Calculated properties

Zn₂Au₄LaCa (No. 123) by r²SCAN → mean Bader charge (Ca) 1.40 e, mean Bader charge (La) 1.64 e, mean Bader charge (Au) -0.90 e, mean Bader charge (Zn) 0.27 e
V₂O₃F₂ (No. 2) by r2SCAN+U → energy of formation -2.7 eV/atom
TiSb3(PO4)6 (R3) by HSE → theoretical band gap 1.2 eV
TlIn(SeO4)2 (C2/m) by r²SCAN → distance to the next valence band 0.29 eV
Ag₃YP₂S₈ (No. 15) by r²SCAN → elastic constant (C11) 48.9 GPa, elastic constant (C12) 26.2 GPa, elastic constant (C13) 34.3 GPa, elastic constant (C22) 66.1 GPa, elastic constant (C23) 35.3 GPa, elastic constant (C33) 58.9 GPa
WInSrBaO₆ (No. 15) by r2SCAN+U shifted to the HSE06 gap → refractive index at 589 nm (at 16° from a) 2.16, refractive index at 589 nm (at 16° from c) 2.18, refractive index at 589 nm (along b) 2.23
Ni₂Co₃La₈ (No. 12) by r²SCAN → electrons outside the atoms per formula unit 0.04
Ga₆ZrY (No. 123) by r²SCAN → volume 18 Å³/atom
ScBiBa₂S₅ (No. 36) by r²SCAN → r2SCAN gap without the coupling 1.26 eV
HfNbP₃O₁₂ (No. 161) by r²SCAN → elastic constant (C11) 217 GPa, elastic constant (C12) 110 GPa, elastic constant (C13) 85.9 GPa, elastic constant (C33) 77.3 GPa, elastic constant (C44) 57.1 GPa, elastic constant (C14) -14.5 GPa
La4CuAu3 (Pmm2) by r²SCAN → volume 27 Å³/atom
CsH₂ClF₈ (No. 2) by r2SCAN shifted to the HSE06 gap → refractive index at 589 nm (at 33° from a) 1.64, refractive index at 589 nm (at 15° from c) 1.67, refractive index at 589 nm (at 38° from b) 1.71